Calculations on Ca6VO8 in I4/mmm with HSE06 yield a maximum spin magnetic moment on a single atom of 0.975 Bohr magnetons.
Calculations on a Rb-for-Ba substitution (site 2 of 2) in Ba3Zr2TiO9 in P-3m1 (1 of 9 replaced) with r2SCAN yield a maximum spin magnetic moment on a single atom of 0.052 Bohr magnetons.
With r2SCAN+rVV10, we obtain for RbKMnF6 in F-43m a maximum spin magnetic moment on a single atom of 2.569 Bohr magnetons.
With r2SCAN+rVV10, we obtain for the (010) In2CrTeO8 surface in Cmmm (6.9 Å thick layer) a maximum spin magnetic moment on a single atom of 1.802 Bohr magnetons.
With SCAN+rVV10, we obtain for a neutral Zn-on-Te antisite (site 1 of 2) in BeZnTe2 in Pmc21 (32-atom cell) (remark: doubtful: the result may have an error that comes from the set-up or the analysis) a maximum spin magnetic moment on a single atom of 0.209 Bohr magnetons.
With TM, we obtain for CmO2 in Fm-3m a maximum spin magnetic moment on a single atom of 6.086 Bohr magnetons.
Calculations on quadruple perovskite CaCu3Mn4O12 in Im-3 with r2SCAN (remark: doubtful: the cells may be in different spin or electronic states, so their differences needn't come from the stated change) yield a maximum spin magnetic moment on a single atom of 2.710 Bohr magnetons.
With PBEsol, we obtain for Cs2RhF6 in P-3m1 a maximum spin magnetic moment on a single atom of 0.531 Bohr magnetons.